formula  symmetry  theory  reflectivity (450 nm) [%]  reflectivity (550 nm) [%]  reflectivity (633 nm) [%]  reflectivity (650 nm) [%]
Mg₃AuZn  Imma  r²SCAN  74  72  70  71
TiPtCu  Cmcm  r²SCAN  51  52  52  52
La₈SbAs₃Te₄  R3̄m  r²SCAN+rVV10  29  28  24  22
LiAg₅Br₈  I4̄  r²SCAN+rVV10  8  7  4  4